DFT (PBEsol) run on ordered LiBa0.5Sr0.25Ca0.25P in C2/m finished: Debye temperature from elastic wave velocities = 363.7 K, harmonic average of the effective mass of holes over crystal directions = 0.222 m₀, highest Γ-point phonon frequency of the simulation cell = 425.7 cm-1
vdW-DF2 run on WIrO5 in Amm2, N on the O site (NO) (next to 2 Ir and 1 W), site fraction 1/20 (remark: doubtful: it includes the strain energy of another functional's geometry) finished: energy of substitution = 2.4 eV
WC run on ordered Mg0.125Zn0.875O in I-42m, neutral interstitial Li atom (Li_i), periodic cell with 32 atoms finished: calculated largest E_g near the Fermi energy = 0.869 eV, calculated energy gap between occupied and unoccupied states = 0.000 eV
HSE06 hybrid DFT run on Ca2LaTaO6 in R-3, Zr substituting for Ta, 1 in 7 finished: energy of substitution = 2.4 eV